{"formula": "MgVO₃", "sg": "Cmcm", "case": "(010) surface, 20.3 Å thick layer", "xc": "r2SCAN+rVV10", "ionization potential [eV]": 5.2}
{"formula": "RbLiWO₄", "sg": "I4̄", "case": "(100) surface, 8.6 Å thick layer", "xc": "DFT (PBEsol)", "ionization potential [eV]": 7.0}
{"formula": "ordered Cd₀.₆Hg₀.₄Se₀.₂Te₀.₈", "sg": "Imm2", "case": "(100) surface, 6.8 Å thick layer", "xc": "vdW-DF3-opt2", "ionization potential [eV]": 5.3}
{"formula": "ordered LiBr₀.₅I₀.₅", "sg": "I4̄2d", "case": "(110) surface, 10.7 Å thick layer", "xc": "DFT (r2SCAN)", "ionization potential [eV]": 6.9}
{"formula": "ZnB₂C₈N₈", "case": "neutral C vacancy (V_C) (site 1 of 2) in a sheet, supercell of 19 atoms", "xc": "GAM", "remark": "doubtful", "ionization potential [eV]": 8.9}
{"formula": "CsHSe", "case": "(100)-oriented film, slab thickness of about 10 Å, indexed in the ordered cell, Cs atoms nearest the surface replaced with Na", "xc": "PBEsol+D3(BJ)", "ionization potential [eV]": 4.7}
{"formula": "K2SrZn2S4", "sg": "C2/m", "case": "(010) surface, 6.0 Å film", "xc": "DFT (r2SCAN)", "ionization potential [eV]": 3.0}
{"formula": "CsGeSbBr6", "sg": "P312", "case": "(11-20) surface, 10.8 Å film", "xc": "DFT (r2SCAN)", "ionization potential [eV]": 6.4}
{"formula": "MnTeMoO₆", "case": "N atom occupying an O lattice site (N_O) (3-fold site) in a sheet, sublattice concentration 1/24", "xc": "optPBE-vdW", "remark": "not the ground state; doubtful", "ionization potential [eV]": 5.9}
{"formula": "HgZn3SSe3", "sg": "Cm", "case": "(010) surface, 6.0 Å film", "xc": "DFT-LDA", "ionization potential [eV]": 5.9}
{"formula": "InGa₂BAs₄", "sg": "Cm", "case": "(010) surface, 3.9 Å thick layer", "xc": "hybrid DFT (HSE06)", "ionization potential [eV]": 5.7}
{"formula": "LuSbI₆", "sg": "C2", "case": "free-standing 2D crystal, layer count 2", "xc": "HSE06+D3", "ionization potential [eV]": 6.7}
{"formula": "Cs₂CaF₄", "sg": "I4/mmm", "case": "(001) surface, 7.4 Å thick layer", "xc": "DFT (r2SCAN)", "ionization potential [eV]": 6.3}
{"formula": "LaCN₂F", "case": "(110)-oriented film, slab thickness of about 13 Å, surface indexed in the ordered cell", "xc": "HSEsol", "ionization potential [eV]": 6.1}
{"formula": "BaRuV₂O₈", "sg": "P3̄m1", "case": "(101̄0) surface, 4.8 Å thick layer", "xc": "hybrid DFT (HSE06)", "ionization potential [eV]": 6.0}
{"formula": "SrH2PbO2Br2", "sg": "Cm", "case": "(010) surface, 4.0 Å film", "xc": "DFT (r2SCAN)", "ionization potential [eV]": 6.0}
{"formula": "ScGeTaO₆", "sg": "P4₂nm", "case": "(100) surface, 9.3 Å thick layer", "xc": "DFT (PBEsol)", "ionization potential [eV]": 7.8}
{"formula": "Sb₂AsSe₂", "sg": "C2/m", "case": "free-standing 2D crystal, layer count 2", "xc": "r2SCAN+D3(BJ)", "ionization potential [eV]": 4.5}
{"formula": "TiRuO3", "sg": "P21/m", "case": "(010) surface, 11.0 Å film", "xc": "DFT (r2SCAN)", "ionization potential [eV]": 4.3}
{"formula": "W2Mo3S4Se6", "sg": "Cm", "case": "sheet, 2 layers", "xc": "rev-vdW-DF2", "remark": "doubtful", "ionization potential [eV]": 5.3}
{"formula": "ordered Sn₀.₂₅Ge₀.₇₅", "sg": "C2", "case": "(100) surface, 10.4 Å film with H-terminated surfaces", "xc": "DFT (r2SCAN)", "ionization potential [eV]": 4.5}
{"formula": "ordered SrS₀.₂₅Se₀.₇₅", "sg": "P2/c", "case": "(110) surface, 11.0 Å thick layer", "xc": "hybrid DFT (HSE06)", "ionization potential [eV]": 5.2}
{"formula": "perovskite YVO₃", "sg": "Pnma", "case": "(100) surface, 8.4 Å thick layer", "xc": "hybrid DFT (HSE06)", "ionization potential [eV]": 4.8}
{"formula": "Mg4SeTe3", "sg": "R3m", "case": "(11-20) surface, 8.9 Å film", "xc": "PBEsol+D3(BJ)", "ionization potential [eV]": 5.9}